DFT (PBEsol) run on Sc4GeC2Bi [P-6m2], P substituting for C, 1 in 8 (remark: doubtful: the cells may differ in a second way, such as a distortion that only some of them made, so their differences needn't come from the stated change) finished: density of electronic states g(E) within roughly 0.4 eV on either side of the Fermi level = 0.315 states/eV per atom
HSE06 hybrid DFT run on dihafnium silicide [I4/mcm, No. 140], rhodium at the silicon position (RhSi), substitution level 1/8 finished: density of electronic states g(E) within roughly 0.4 eV on either side of the Fermi level = 0.489 states/eV per atom
SOGGA run on TiCuAg2S4 [I-42m, No. 121] (remark: doubtful: the average over energy may be far from the value at the Fermi level itself, and can even change the other way) finished: density of electronic states g(E) within roughly 0.4 eV on either side of the Fermi level = 0.547 states/eV per atom
r2SCAN meta-GGA run on CoRuTa [P63/mmc, No. 194], neutral missing tantalum atom (VTa), supercell of 36 atoms finished: density of electronic states g(E) within roughly 0.4 eV on either side of the Fermi level = 0.767 states/eV per atom, spin polarization ratio near the Fermi energy = -21.77 %, total spin moment per cell = 6.973 Bohr magnetons, largest atomic spin magnetic moment = 1.631 Bohr magnetons
DFT (PBEsol) run on CoAl2 [P4/mmm], Ge substituting for Al, 1 in 16 finished: density of electronic states g(E) within roughly 0.4 eV on either side of the Fermi level = 0.472 states/eV per atom
r2SCAN+rVV10 run on PtZrSe2Te2 [P-3m1, No. 164], vanadium at the platinum position, substitution level 1/4 finished: density of electronic states g(E) within roughly 0.4 eV on either side of the Fermi level = 0.291 states/eV per atom, spin polarization ratio near the Fermi energy = 13.13 %, total spin moment per cell = 1.138 Bohr magnetons, largest atomic spin magnetic moment = 1.628 Bohr magnetons
DFT (PBEsol) run on C54-titanium disilicide, nickel at the titanium position (NiTi), substitution level 1/12 finished: density of electronic states g(E) within roughly 0.4 eV on either side of the Fermi level = 0.378 states/eV per atom
mBEEF run on Al5Ti4 [I4/mmm, No. 139], neutral missing aluminum atom (VAl) (next to 6 Al and 6 Ti), supercell of 27 atoms finished: density of electronic states g(E) within roughly 0.4 eV on either side of the Fermi level = 0.731 states/eV per atom
r2SCAN+D3(BJ)-ATM run on CuY3O [Cmcm, No. 63], (100) face, t_film = 7.1 Å finished: density of electronic states g(E) within roughly 0.4 eV on either side of the Fermi level = 0.792 states/eV per atom
r2SCAN meta-GGA run on MoPd2Au2 [P-3m1] finished: density of electronic states g(E) within roughly 0.4 eV on either side of the Fermi level = 0.682 states/eV per atom
r2SCAN meta-GGA run on rock-salt AlP [Fm-3m] (remark: doubtful) finished: density of electronic states g(E) within roughly 0.4 eV on either side of the Fermi level = 0.251 states/eV per atom
DFT (PBEsol) run on InZr2 [P63/mmc, No. 194] finished: density of electronic states g(E) within roughly 0.4 eV on either side of the Fermi level = 1.038 states/eV per atom
r2SCAN meta-GGA run on Mo2W5Ta [Pbam, No. 55], neutral antisite tungsten on the molybdenum sublattice (WMo), supercell of 32 atoms finished: density of electronic states g(E) within roughly 0.4 eV on either side of the Fermi level = 0.412 states/eV per atom
r2SCAN meta-GGA run on AuPdV2S4 [P-3m1, No. 164], tin at the vanadium position (Sn_V), substitution level 1/8 (remark: doubtful) finished: density of electronic states g(E) within roughly 0.4 eV on either side of the Fermi level = 0.370 states/eV per atom, spin polarization ratio near the Fermi energy = 5.01 %, total spin moment per cell = 1.336 Bohr magnetons, largest atomic spin magnetic moment = 1.208 Bohr magnetons
DFT (PBEsol) run on corundum-type titanium sesquioxide, yttrium at the titanium position (YTi), substitution level 1/16 finished: density of electronic states g(E) within roughly 0.4 eV on either side of the Fermi level = 0.542 states/eV per atom
r2SCAN meta-GGA run on AgLaMg [P-62m, No. 189] finished: density of electronic states g(E) within roughly 0.4 eV on either side of the Fermi level = 0.889 states/eV per atom